First-principles data

According to rev-vdW-DF2, the reaction W(CO)6(g) + 2 (CH3)2NNH2(g) → W(s) + 3 CH3NCH2(g) + 3 CO2(g) + HCN(g) (remark: this method missed its lab check, putting depositions too far uphill) has a reaction energy without zero-point or thermal corrections of 0.15 eV, a Gibbs reaction energy at 200 °C, all gases at 1 bar each of -2.78 eV, a Gibbs reaction energy at 300 °C, all gases at 1 bar each of -3.33 eV and a Gibbs reaction energy at 400 °C, all gases at 1 bar each of -3.87 eV. At the optB88-vdW//rev-vdW-DF2 level, the reaction Al(C2H5)3(g) + 1/2 [NiCl2]2(g) → Ni(s) + Al(C2H5)Cl2(g) + C2H4(g) + C2H6(g) (remark: this method missed its lab check, putting depositions too far uphill) shows a reaction energy without zero-point or thermal corrections of -2.92 eV, a Gibbs reaction energy at 200 °C, all gases at 1 bar each of -3.75 eV, a Gibbs reaction energy at 300 °C, all gases at 1 bar each of -3.91 eV and a Gibbs reaction energy at 400 °C, all gases at 1 bar each of -4.07 eV.